Task: estimate the r²SCAN+rVV10 result for AlMeCl2 adsorbed on Si(100)-(2×1), with one H on each dimer atom (undissociated, 0.85 molecules/nm²).
Answer: length of the shortest adsorbate-to-surface Al-H bond 1.84 Å, largest Al-Cl bond length change, adsorbed minus free molecule 0.035 Å, largest Al-C bond length change, adsorbed minus free molecule 0.008 Å and largest C-H bond length change, adsorbed minus free molecule 0.004 Å